First-principles data

compound & symmetry & functional & result \\
\hline
Fm-3m LiF(100) on Pa-3 PtP2(100) & - & r²SCAN+rVV10 with HSE06 band edges & valence band offset of the film with respect to the substrate -3.61 eV; conduction band offset of the film with respect to the substrate 6.48 eV \\
cubic ordered ZnTe$_{0.125}$Se$_{0.875}$ & F$\bar{4}$3m, #216 & DFT (r2SCAN) & ε$_{misfit}$ for the best simple lattice match to GaAs(001) without symmetry breaking 1.0 % \\
NaCl(110) on GeS(100) & - & r²SCAN+rVV10 with HSE06 band edges & valence band offset of the film with respect to the substrate -2.47 eV; conduction band offset of the film with respect to the substrate 2.53 eV \\
orthorhombic PtMg$_{2}$Nd & Cmcm, #63 & DFT (r2SCAN) & energy released on reaction with solid magnesium 0.03 eV per Mg atom; first-stage gravimetric Mg uptake capacity 25.1 % \\